Fe5Mn3 (space group I4/mmm, no. 139) / r2SCAN / single-crystal elastic constant C13: 118.4 GPa / single-crystal elastic constant C33: 211.6 GPa / single-crystal elastic constant C44: 133.9 GPa / largest on-site spin moment: 3.183 μB / isotropic Poisson ratio (VRH): 0.256 / longitudinal acoustic velocity (polycrystalline average): 5.894 km s⁻¹
HfNF (space group R-3m) / PBEsol / single-crystal elastic constant C13: 135.9 GPa / single-crystal elastic constant C33: 230.4 GPa / single-crystal elastic constant C44: 99.04 GPa / isotropic Poisson ratio (VRH): 0.344 / longitudinal acoustic velocity (polycrystalline average): 5.222 km s⁻¹ / polycrystalline shear wave velocity: 2.545 km s⁻¹
MnNi5 (space group P-62m, no. 189) / PBEsol / single-crystal elastic constant C13: 120.2 GPa / single-crystal elastic constant C33: 397.2 GPa / single-crystal elastic constant C44: 74.15 GPa / largest on-site spin moment: 2.906 μB / isotropic Poisson ratio (VRH): 0.305 / longitudinal acoustic velocity (polycrystalline average): 5.959 km s⁻¹
Al2S3 (space group I41md) / r2SCAN / single-crystal elastic constant C13: 14.25 GPa / single-crystal elastic constant C33: 59.75 GPa / single-crystal elastic constant C44: 24.16 GPa / isotropic Poisson ratio (VRH): 0.236 / longitudinal acoustic velocity (polycrystalline average): 5.565 km s⁻¹ / polycrystalline shear wave velocity: 3.269 km s⁻¹
NaCdAsO4 (space group I-4, no. 82) / PBEsol / single-crystal elastic constant C13: 27.01 GPa / single-crystal elastic constant C33: 41.89 GPa / single-crystal elastic constant C44: 20.80 GPa / isotropic Poisson ratio (VRH): 0.316 / longitudinal acoustic velocity (polycrystalline average): 3.709 km s⁻¹ / polycrystalline shear wave velocity: 1.924 km s⁻¹
SrAu2 (space group P6/mmm, no. 191) / r2SCAN / single-crystal elastic constant C13: 35.03 GPa / single-crystal elastic constant C33: 56.27 GPa / single-crystal elastic constant C44: 21.83 GPa / isotropic Poisson ratio (VRH): 0.359 / longitudinal acoustic velocity (polycrystalline average): 2.818 km s⁻¹ / polycrystalline shear wave velocity: 1.323 km s⁻¹
HfNi2Zn (space group P4/mmm) / rVV10 / single-crystal elastic constant C13: 112.1 GPa / single-crystal elastic constant C33: 210.6 GPa / single-crystal elastic constant C44: 50.26 GPa / isotropic Poisson ratio (VRH): 0.342 / longitudinal acoustic velocity (polycrystalline average): 4.440 km s⁻¹ / polycrystalline shear wave velocity: 2.176 km s⁻¹
BeCd6Te7 (space group R3, no. 146) / r2SCAN / single-crystal elastic constant C13: 27.66 GPa / single-crystal elastic constant C33: 73.74 GPa / single-crystal elastic constant C44: 14.38 GPa / isotropic Poisson ratio (VRH): 0.328 / longitudinal acoustic velocity (polycrystalline average): 3.383 km s⁻¹ / polycrystalline shear wave velocity: 1.710 km s⁻¹